compound; space group; case; method; remark; result
Ti4ZrRh; P4/mmm; on the lattice of Hf4ZrRh; PBEsol+SOC; -; density of states within about 0.2 eV of the Fermi level 1.315 states/eV per atom
Al2PSb; Pmc21; -; PBEsol+D3; -; theoretical band gap 0.82 eV
In₂Pd; I4/mcm; -; SevenNet-l3i5 (machine-learned potential); -; formation energy -0.41 eV per atom
AgZn2InO4; I-42m; -; r²SCAN+D4; doubtful: the gap is so narrow that the bands may be crossed or inverted; theoretical smallest direct gap 0.076 eV